1. rubidium beryllium hydride (Rb2BeH4) [Pnma, orthorhombic]: r2SCAN meta-GGA formation energy -0.37 eV/atom
2. zirconium niobium silicide (ZrNbSi2) [Pmc2_1, orthorhombic]: r2SCAN meta-GGA formation energy -0.77 eV/atom
3. Cr-Ru-Pt compound CrRuPt2 [P4/mmm, tetragonal]: r2SCAN meta-GGA imaginary part of the interband dielectric function at 3 eV 25, imaginary part of the interband dielectric function at 5 eV 6.3
4. barium cobalt neptunium oxide (Ba2CoNpO6) [Fm-3m, cubic]: r²SCAN+U minimum Np–O interatomic distance 2.07 Å, minimum Co–O interatomic distance 2.10 Å, minimum Ba–O interatomic distance 2.95 Å